First-principles data

GeSi₃W₂ (#38) by PBE (remark: doubtful) → density of states within about 0.2 eV of the Fermi energy 0.129 states/eV per atom
Sc2In2AlN5 (Imm2), O substituting for N (next to 2 Al and 4 In), 10% O by PBE → lattice parameter a 3.193 Å, cell parameter along the b axis 4.512 Å, unit-cell parameter c 16.47 Å, mean dopant–neighbour distance over the 6 closest atoms 2.381 Å, relative change in volume per atom 2.261 %
MoTe₄Ti (#187), bismuth-on-molybdenum substitution (Bi_Mo), substitution level 1/4 by rev-vdW-DF2 → density of states within about 0.4 eV of the Fermi energy 0.700 states/eV per atom
NbO₈TaY₂ (#5), zirconium-on-yttrium substitution (Zr_Y) (site 2 of 2), substitution level 1/4 by PET-OMat-S (machine-learned potential) → substitutional energy 1.50 eV
CoCu₃ (#47), (110) slab, d_slab = 6.1 Å by PBEsol → density of states within about 0.2 eV of the Fermi energy 0.847 states/eV per atom, spin polarization ratio near the Fermi energy -56.10 %, largest on-site spin moment 1.537 μ_B
In3GaSe4 (P3m1), neutral In vacancy (site 3 of 3), 32-atom cell by PBE+D3(BJ) → average displacement of first-nearest-neighbor atoms away from the defect site -0.771 Å, largest displacement of a host atom 1.337 Å
beta-indium monoselenide, sheet, 1 ML by WC → valence band maximum below the vacuum level 6.07 eV
cadmium oxide (#225), (001) slab, d_slab = 7.0 Å by PBEsol → work function φ 5.03 eV
FeCoB2 (Pmn21), (100) surface, 9.0 Å film by PBEsol → magnetic moment 0.27 μB/atom
In₃Te₄ (#227), neutral tellurium on the indium site (Te_In) (6-fold site), 28-site supercell, μ_In at the In-rich limit by r2SCAN+D3(BJ)-ATM (remark: doubtful: it includes the strain energy of another functional's geometry) → energy of formation 2.66 eV
GeSc2SeTe3 (Imm2), (100) surface, 8.6 Å film by MACE-MPA-0 (machine-learned potential) → surface energy 0.19 J m-2
vacancy-ordered double perovskite rubidium hexabromostannate, (111) slab, d_slab = 12.3 Å by PW91 (remark: doubtful: it includes the strain energy of another functional's geometry) → surface energy 0.10 J m-2
tetragonal hafnia by PW91 → computed E_gap 4.67 eV; vs measured: HfO2 (phase not stated): band gap 5.6 eV
CTaTi (#74) by PBEsol → V/N 13.2 Å^3/atom
Cd₃Pb₃S₂SeTe₃ (#8) by SevenNet-0 (machine-learned potential) → E_f -0.44 eV per atom
AlSc₂ (#194) by PBE → V/N 21.4 Å^3/atom
GeSeSnTe (#160), (112̄0) slab, d_slab = 19.1 Å by PBE → mean nearest-neighbour distance 2.760 Å, slab thickness between the outermost nuclei 17.09 Å, smallest interatomic separation 2.674 Å
LaSr (#187) by optB88-vdW → density of states within about 0.2 eV of the Fermi energy 1.647 states/eV per atom, average band velocity magnitude at E_F 2.338 10⁵ m/s
sodium metaborate (#14) by SevenNet-l3i5 (machine-learned potential) → E_f -2.25 eV per atom; vs measured: NaBO2 (R-3c): formation enthalpy -977 kJ/mol (298.15 K)
FeSbV (#216), (110) slab, d_slab = 4.1 Å by MACE-MPA-0 (machine-learned potential) → surface energy 1.37 J m-2
CHfN₂Ti₂ (#44), (010) slab, d_slab = 4.3 Å by PBEsol → mean nearest-neighbour distance 2.080 Å, slab thickness between the outermost nuclei 2.333 Å, smallest interatomic separation 2.049 Å
HfTiO4 (I-4m2), Nb substituting for Hf, 1 in 5 by PBEsol (remark: doubtful) → net μ_spin per cell 0.117 μ_B, largest on-site spin moment 0.024 μ_B
AlInSb₂ (#8) by PET-OMat-S (machine-learned potential) → E_f 0.04 eV per atom
bcc iron (#229), (110) slab, d_slab = 5.9 Å by PBE → density of states within about 0.2 eV of the Fermi energy 1.003 states/eV per atom, spin polarization ratio near the Fermi energy -40.86 %, largest on-site spin moment 2.672 μ_B